First-principles data

[PBE0-D3(BJ)/SMD//B3LYP-D4] HF₂⁻-mediated Y–O bond scission in the Y₂O₃ model cluster YF₂(H₂O)-OY(OH)₂(H₂O) in water, 3 additional explicit waters, etchant concentration 1 mol/L, via initial coordination of the entering group to the metal (remark: this method missed its lab check; rough, as its top isn't a saddle; the metal has fewer neighbors than in many solids, so may react far more easily than its film; the metal may hold too few waters; ωB97M-V's barriers on metals are below measured ones; forms with a further bridge, which can be much lower, were left out): Gibbs energy barrier at 25 °C (largest rise from the reactants or any minimum reached first) = 30.9 kJ/mol, log10 of the Eyring rate per bond in s⁻¹ (25 °C, 1 mol/L of etchant) = 7.4
[PBE0-D3(BJ)/SMD//B3LYP-D4] aqueous PO(OH)₂-OSi(OH)₃ + H₃PO₄ reaction (P–O cleavage, cluster model of phosphosilicate glass), 3 more waters included explicitly, 1 mol dm⁻³ etchant, proceeds directly with no adduct (remark: this method missed its lab check): Gibbs energy barrier at 25 °C (largest rise from the reactants or any minimum reached first) = 154.4 kJ/mol, log10 of the Eyring rate per bond in s⁻¹ (25 °C, 1 mol/L of etchant) = -14.3
[r2SCAN-D4/SMD//B3LYP-D4] the aqueous cleavage of the Si-O bond of Si(CH3)3-OSi(OH)3 (a cluster model of a silylated oxide or low-k film) by OH⁻, 3 further explicit waters, etchant at 1 mol/L, associative path (remark: this method missed its lab check): Gibbs energy barrier at 25 °C (largest rise from the reactants or any minimum reached first) = 87.8 kJ/mol, log10 of the Eyring rate per bond in s⁻¹ (25 °C, 1 mol/L of etchant) = -2.6
[ωB97M-V/C-PCM//B3LYP-D4] oxidation of the Si-Ge bond in the SiGe cluster model SiH(GeH₃)₂-GeH₃ by aqueous peracetic acid, microsolvated by 3 additional H2O, c(etchant) = 1 mol/L, oxidation in multiple steps (remark: this method missed its lab check; ωB97M-V's barriers for Ge and SiGe are far above those from measured etch rates): Gibbs energy barrier at 25 °C (largest rise from the reactants or any minimum reached first) = 131.5 kJ/mol, log10 of the Eyring rate per bond in s⁻¹ (25 °C, 1 mol/L of etchant) = -10.2
[DLPNO-CCSD(T)/CBS//B3LYP-D4 plus ωB97M-V/SMD solvation] aqueous cleavage of the Si-O bond of Si(OH)3-OCH3 (a cluster model of deposited SiO2) by OH⁻, explicit solvation by 3 further H2O, 1 mol dm⁻³ etchant, by an associative mechanism (remark: this method missed its lab check): Gibbs energy barrier at 25 °C (largest rise from the reactants or any minimum reached first) = 51.0 kJ/mol, log10 of the Eyring rate per bond in s⁻¹ (25 °C, 1 mol/L of etchant) = 3.9
[r2SCAN-D4/SMD//B3LYP-D4] aqueous-phase attack of the OH⁻ ion that cleaves the Si–N bond of Si(NH₂)₂(OH)-N(SiH₃)₂ (a cluster representing silicon nitride), explicit solvation by 3 further H2O, 1 mol dm⁻³ etchant, by an associative mechanism (remark: this method missed its lab check; ωB97M-V's Si-N barriers are far below those from measured etch rates): Gibbs energy barrier at 25 °C (largest rise from the reactants or any minimum reached first) = 60.3 kJ/mol, log10 of the Eyring rate per bond in s⁻¹ (25 °C, 1 mol/L of etchant) = 2.2
[r2SCAN-D4/SMD//B3LYP-D4] aqueous Si-N bond scission in Si(NHSiH₃)₂(OH)-NHSiH₃ (a cluster representing silicon nitride) by H₃PO₄ in the presence of H₃O⁺, explicit solvation by 3 extra waters, 1 molar etchant in preassociated form, associative channel, distinct from the lowest channel identified (remark: this method missed its lab check; ωB97M-V's Si-N barriers are far below those from measured etch rates): Gibbs energy barrier at 25 °C (largest rise from the reactants or any minimum reached first) = 38.3 kJ/mol
[LC-ωPBE-D3(BJ)/SMD//B3LYP-D4] the aqueous cleavage of the Si-C bond of SiF3-CH3 (a cluster model of a low-k organosilicate) by water, 2 further explicit waters, in pure water, associative path (remark: this method missed its lab check): Gibbs energy barrier at 25 °C (largest rise from the reactants or any minimum reached first) = 155.0 kJ/mol, log10 of the Eyring rate per bond in s⁻¹ (25 °C, in pure water) = -14.4
[PBE0-D3(BJ)/SMD//B3LYP-D4] the aqueous cleavage of the Si-N bond of Si(OH)3-NH2 (a cluster model of silicon nitride) by OH⁻, 3 further explicit waters, etchant at 1 mol/L, associative path (remark: this method missed its lab check; ωB97M-V's Si-N barriers are far below those from measured etch rates): Gibbs energy barrier at 25 °C (largest rise from the reactants or any minimum reached first) = 52.6 kJ/mol, log10 of the Eyring rate per bond in s⁻¹ (25 °C, 1 mol/L of etchant) = 3.6
[LC-ωPBE-D3(BJ)/SMD//B3LYP-D4] the aqueous cleavage of the Ga-N bond of Ga(OH)2(H2O)-NHGa(OH)2(H2O) (a cluster model of GaN) by H2PO4⁻, 3 further explicit waters, etchant at 1 mol/L, a path on which the metal first binds the new group (remark: this method missed its lab check; the metal has fewer neighbors than in many solids, so may react far more easily than its film; the metal may hold too few waters; ωB97M-V's barriers on metals are below measured ones; forms with a further bridge, which can be much lower, were left out): Gibbs energy barrier at 25 °C (largest rise from the reactants or any minimum reached first) = 63.9 kJ/mol, log10 of the Eyring rate per bond in s⁻¹ (25 °C, 1 mol/L of etchant) = 1.6
[PBE0-D3(BJ)/SMD//B3LYP-D4] the aqueous cleavage of the Ge-Si bond of GeF3-SiH3 (a cluster model of SiGe) by OH⁻, 3 further explicit waters, etchant at 1 mol/L, associative path (remark: this method missed its lab check; ωB97M-V's barriers for Ge and SiGe are far above those from measured etch rates): Gibbs energy barrier at 25 °C (largest rise from the reactants or any minimum reached first) = 147.6 kJ/mol, log10 of the Eyring rate per bond in s⁻¹ (25 °C, 1 mol/L of etchant) = -13.1
[ωB97M-V/C-PCM//B3LYP-D4] aqueous cleavage of the Si-Si bond of Si(OH)-Si at a corner of a ten-atom cage cut from silicon and capped with H, as on a (111) face (a cluster model of silicon) by water, associative reaction in pure water with 3 more waters included explicitly (remark: this method missed its lab check): Gibbs energy barrier at 25 °C (largest rise from the reactants or any minimum reached first) = 113.6 kJ/mol, log10 of the Eyring rate per bond in s⁻¹ (25 °C, in pure water) = -7.1